Formula & Case & Method & EA [eV] \\
\hline
CdCl6Ti & two-dimensional structure & RPBE & 5.8 \\
OSb2Te2 & two-dimensional structure, in-plane εxx = εyy = -1.5% & PBE+D3(BJ) & 3.8 \\
PtS2 & sheet & HSE06@PBE & 4.4 \\
SnPtS4 & sheet & HSE06 & 4.6 \\